Calculated properties

Formula & Symmetry & Case & Method & Remark & Result \\
\hline
third transition state in the aqueous cleavage of the Si-O bond of Si(OH)3-OSi(OH)3 (a cluster model of SiO2) by acetic acid & - & 3 further explicit waters, etchant at 1 mol/L, associative path; at this point: Si-O breaks & ωB97M-V/SMD//B3LYP-D4 & - & Si–O(leaving group) Wiberg bond index 0.21; IAO atomic charge at the Si centre 1.91 e; IAO charge on the leaving O -0.88 e \\
H-saturated Si(100)-2×1 (two H per dimer, one on each Si) & - & band of the rock of CH3 bonded to N (mixed with the rock of CH3 bonded to C; the lower in wavenumber of 2 such; 5 modes per cell) at the reacting site after the step Si-H* + Hf(NEtMe)4 → Si-Hf(NEtMe)3* + HNEtMe, slab model with a cell area of 1.2 nm² & PBEsol & not checked against measurements; the product may have lower forms; rough, from few k-points & in-plane IR intensity per cell (x + y) 13 km/mol \\
SrAl2Ge2 & P-3m1, #164 & r2SCAN-optimized geometry & r2SCAN + Boltzmann transport with a constant mean free path & not checked against measurements; its Fermi surface is small, so slight doping could change this greatly; it has a gap, or nearly one, in some functional, so may be no metal & Δρ_⊥/ρ_0 (orbital, averaged over three axes, Bλ = 100 T·nm) 5.3 %; Δρ_⊥/ρ_0 (orbital, averaged over three axes, Bλ = 1000 T·nm) 220 %; three-axis-averaged longitudinal orbital magnetoresistance at Bλ = 100 T·nm 1.6 %; three-axis-averaged longitudinal orbital magnetoresistance at Bλ = 1000 T·nm 20 % \\
polar orthorhombic (Pca21) ZrO2 with N on 3.12% of the anion sites and H on 3.12% of the anion sites & - & stress-free, Zr32O60N2H2 cell & r2SCAN & not checked against measurements & average high-frequency dielectric constant ε_∞ 5.17 \\
an isolated pair of neutral Y and I atoms & - & lowest electronic state found, head-on collision, by centre-of-mass energy & scalar-relativistic Hartree-Fock & not checked against measurements & distance of closest approach at 1000 eV 0.707 Å; distance of closest approach at 3000 eV 0.499 Å \\
gas-phase dissociative ionization e⁻ + HfF4(SMe2) → HfF3(SMe2)⁺ + F + 2 e⁻ & - & - & PBE0-D3(BJ)//ωB97X-D3(BJ) & not checked against measurements & minimum energy thermochemically required for the reaction at 0 K 12.47 eV \\
amorphous In2O3 & - & O atom (bonded to 4 In at 2.08 to 2.52 Å), defect-free, quenched sample 2 & LAK on r2SCAN geometries & such values missed their lab check; a learned potential made the glass & oxygen-17 quadrupolar coupling C_Q -3.31 MHz \\
nickel monoaluminide(310) slab & Pm-3m, #221 & Ni atom 0.88 Å beneath the outermost atom of a relaxed 1×1 slab, Ni–Al-terminated on both sides, thickness 15.4 Å, interlayer spacing 0.90 Å at the cleavage plane & r2SCAN & r2SCAN probably overstates the clean faces' magnetism & out-of-plane displacement Δz from the bulk site (positive outward) -0.03 Å; in-plane displacement from the bulk position 0.00 Å; q_Bader -1.65 e; minimum Ni-Al distance 2.388 Å \\
a free-standing (011) film of 8 cation layers cut from polar orthorhombic (Pca21) ZrO2 & - & polar axis c, with 1 × (O replaced by N on the positive face and O replaced by F on the negative face) per 38 Å² cell & r2SCAN+rVV10 & not checked against measurements & relative change in interlayer spacing from the bulk value for cation layers 1 and 2 (layer 1 at the positive face of the polarisation) -33.0 %; relative change in interlayer spacing from the bulk value for cation layers 2 and 3 (layer 1 at the positive face of the polarisation) 18.7 %; relative change in interlayer spacing from the bulk value for cation layers 3 and 4 (layer 1 at the positive face of the polarisation) -4.6 %; relative change in interlayer spacing from the bulk value for cation layers 4 and 5 (layer 1 at the positive face of the polarisation) 3.4 %; relative change in interlayer spacing from the bulk value for cation layers 5 and 6 (layer 1 at the positive face of the polarisation) -2.1 %; relative change in interlayer spacing from the bulk value for cation layers 6 and 7 (layer 1 at the positive face of the polarisation) 5.0 % \\
monoclinic HfO2 & P21/c & N on O's site next to Sr on Hf's site, charge +3, at a 3-fold site of O, C1 symmetry, local vibrational mode: the 2nd highest of 2, mainly a stretch of O-N & r2SCAN & - & fraction of the mode's kinetic energy localized on the defect's N atom 0.59; fractional contribution to the kinetic energy of the mode from one oxygen atom located 1.28 Å from the defect nitrogen 0.38; fractional contribution to the kinetic energy of the mode from one oxygen atom located 1.25 Å from the defect nitrogen 0.02 \\
outward O diffusion at Ta(110) & - & 1.6 O/nm², most stable site at 2.15–4.3 Å depth → most stable site at depth ≤ 2.15 Å & r2SCAN+rVV10 on rescaled rev-vdW-DF2 geometries & - & E_a (overall, without ZPE) 1.53 eV \\
polar orthorhombic (Pca21) Hf0.5Zr0.5O2 with Ti on 6.25% of the cation sites & - & (111) film at -3% biaxial strain, one quasi-random Hf15Zr15Ti2O64 cell & r2SCAN+rVV10 & - & average Bader charge of Ti 2.35 e; average Bader charge of Hf 2.72 e; average Bader charge of Zr 2.68 e; average Bader charge of O -1.34 e \\
adsorbed MoO2Cl2 on Mo(110) with preadsorbed B at 23.2 atoms/nm² & - & periodic surface cell of 1.12 square nanometres & rev-vdW-DF2 & - & minimum adsorbate–surface Mo–B distance 2.47 Å; minimum adsorbate–surface O–B distance 1.34 Å; maximum Mo–Cl bond distance in the adsorbate 2.30 Å; maximum Mo–O bond distance in the adsorbate 1.92 Å \\
bare Ru(0001) & - & reaction Ru(dmbd)(CO)3 → C9H9O3Ru* + H* (by C-H scission; Ru(dmbd)(CO)3 = tricarbonyl(2,3-dimethylbutadiene)ruthenium) at a full inhibitor layer of butanethiol (bound by BuSH → C4H9S* + ½ H2; 5.7 per nm²), 1.57 nm² cell, gas at 10 Pa & transition-state theory on optB88-vdW//r2SCAN+rVV10 & not checked against measurements; a structure isn't fully relaxed; from a constrained structure, not a true saddle; the final products' energy is unknown; with estimated vibrations & log10(net TOF / s⁻¹) at 150 °C, without competing reactions -78.0; log10(net TOF / s⁻¹) at 250 °C, without competing reactions -63.7; log10(net TOF / s⁻¹) at 350 °C, without competing reactions -53.9 \\
IGZO & P2/m, #10 & Co_{Ga}, ordered cation arrangement, net magnetization 3 μB (q = +1), 4 μB (q = 0) & DD-r2SCAN & the spin is unsure; from an extrapolated curve; such barriers missed their lab check, and real ones can be far lower & nonradiative electron capture barrier in the Marcus approximation, charge state +1 before capture 1.84 eV; classical hole-capture energy barrier from the crossing of the configuration-coordinate curves, initial charge 0 0.01 eV; Marcus barrier for hole capture in charge state 0 0.02 eV \\
gas-phase ion-pair formation e⁻ + Hdmae → (CH3)2NCH2CH2⁺ (rearranged) + OH⁻ + e⁻ & - & parent molecule: 2-dimethylaminoethanol & CCSD(T)//ωB97X-D3(BJ) & not checked against measurements & minimum energy thermochemically required for the reaction at 0 K 6.97 eV \\
spinel cobalt(II,III) oxide & - & - & r2SCAN+rVV10//rev-vdW-DF2 & not checked against measurements; open d shells are described poorly without a U & enthalpy of formation at 298 K from solid Co and O2 gas at 1 bar (harmonic approximation) -1.420 eV atom⁻¹ \\
wurtzite AlN with 8.33% Mg and 8.33% Ti on the cation sublattice & - & zero pressure, single Al40Mg4Ti4N48 SQS realization, uniform (no nucleation or domain walls) switching through the layered hexagonal structure & PBEsol & not checked against measurements & polarization reversal barrier 116.4 meV per formula unit; energy difference between the reversed and initial states at fixed dopant positions 5.4 meV per formula unit; spontaneous polarization P_s (half the switched charge along c) 127.8 μC/cm² \\
Ta(CH3)* + H* → Ta* + CH4* on an Al-terminated Al3Ta(110) slab & - & - & harmonic transition-state theory on RPBE//rev-vdW-DF2 & the saddle is only one stage's, and another may be higher; DFT didn't follow the whole path & log10 of the reverse reaction rate per site in s⁻¹ at unit coverages and 300 °C 6.2 \\
bare C54-TiSi2(001) & - & Cl atom (in Cl4Ta; bonded to Ta, and to Ti of the surface; Cl-Ta 2.43 Å, Cl-surface Ti 2.43 Å; one of 2 alike) of reacted TaCl5 (split into Cl4Ta (on Si and Ti) and Cl (on Ti)), coverage 0.64 per nm² & r2SCAN+rVV10 & the thin slab distorts; the surface is metastable, as it has a lower form; other products may be lower & z − z(top heavy atom of the adsorbate-free surface) 2.4 Å \\
Ba3Al2Sn2 & Immm, #71 & relaxed using the r2SCAN functional, a the shortest axis and c the longest & LAK & - & v_F (Fermi-surface average) 4.02 ×10⁵ m/s \\
SiI2N(C(CH3)(NCH3))(CH3)* → SiIN(C(CH3)(NCH3))(CH3)* + I* on the Co/Si-terminated CoSi(100) surface & - & - & optB88-vdW//rev-vdW-DF2 & the same calculation in rev-vdW-DF2 missed its lab check; the saddle has no imaginary mode on a rigid slab & E_TS − E_IS, with the adsorbed reactant as initial state 0.00 eV \\
a-SiO2 with an OH site density of 4.1 sites/nm² & - & reaction O-[C3H9Si]* + RuCp2 → O-Ru(C5H5)* + [C3H9Si]C5H5 (RuCp2 = bis(cyclopentadienyl)ruthenium) at a full inhibitor layer of (dimethylamino)trimethylsilane (bound by SiMe3(NMe2) + H* → SiC3H9* + C2H7N; 2.8 per nm²), in-plane cell area 1.45 nm², pressure of the gas 10 Pa & transition-state theory on HSE06-D3(BJ)//r2SCAN+rVV10 & not checked against measurements; a higher saddle may lie on the way; one patch of a glass that a learned potential made; the slab has a lower form; with estimated vibrations & log10 of the rate constant from the adsorbed state in s⁻¹ at 250 °C -30.1 \\
layered hexagonal polymorph of AlN with its layers kept planar & - & epitaxially strained to the (0001) plane of the wurtzite phase at 0% biaxial strain & r2SCAN+rVV10 & not checked against measurements & total energy relative to the wurtzite-structure film 434.9 meV per formula unit \\